Calculated properties

| Formula | Case | Method | Remark | Result |
|---|---|---|---|---|
| hexagonal germania | nitrogen substitutional on oxygen neighboring a hafnium substitutional on germanium (N_O–Hf_Ge), charge +1, spin 1, about C1 symmetry, nucleus: O with 2 Ge at 1.74 Å, 3.04 Å from the atom with the most spin | r2SCAN on HSE06 geometries | in a test radical the isotropic part was over 25% off the all-electron value | ¹⁷O Fermi contact term -4.87 MHz; uniaxial hyperfine constant b of the oxygen-17 nucleus (A∥ = a + 2b) -1.32 MHz |
| hexagonal boron nitride | antisite nitrogen on the boron sublattice (N_B), at the measured lattice, charge -1, spin 1/2, about Cs symmetry, nucleus: N with 1 N at 1.42 Å and 2 B at 1.43 to 1.47 Å, 1.42 Å from the atom with the most spin, mean of 2 alike | hybrid DFT (HSE06) | a lower, rearranged state exists | ¹⁴N Fermi contact hyperfine constant -4.74 MHz; ¹⁴N dipolar HFCC A_dip (A∥ = A_iso + 2A_dip) 1.13 MHz; ¹⁴N nuclear quadrupole coupling constant 3.68 MHz; η_Q 0.39; N↑ − N↓ in the atom's Voronoi cell 0.016 electrons; integrated s spin density inside the atomic PAW sphere -0.002 electrons |